DFT results

When KCuS (Pnma, No. 62) is calculated with r2SCAN+SOC (remark: doubtful), the hole mass (harmonic mean over directions) is 0.983 m_e.
We ran WC on K2AuAgS2 (C2/m, No. 12) (remark: doubtful) and found that its hole mass (harmonic mean over directions) is 0.407 m_e.